PBEsol+DMFT predicts that Pd2AgGe (space group P4/mmm) has a maximum PM-phase persistent d-shell moment of 0.022 Bohr magnetons, an instantaneous d-shell moment (maximum over sites) of 0.693 Bohr magnetons and a mass enhancement m*/m of 1.024. GFN1-xTB (tight binding) gives Cu7Cd (space group Fm-3m) (using the Cu7In cell parameters) a Voigt–Reuss–Hill shear modulus of 12.73 GPa, a Hill Young's modulus EH of 35.65 GPa, an elastic constant C11 of 70.49 GPa, an elastic constant C12 of 54.40 GPa, an elastic constant C44 of 17.31 GPa and a Poisson's ratio from the Hill-averaged bulk and shear moduli of 0.401. BEEF-vdW predicts that Sc2MnNi (space group P4/mmm) has an atomic volume of 16.6 A^3/atom. PET-MAD-S 1.6 (machine-learned potential) gives Ca2AuGaSe4 (space group I-42m) a lowest zone-center optical phonon frequency (negative if imaginary) of -41.71 1/cm.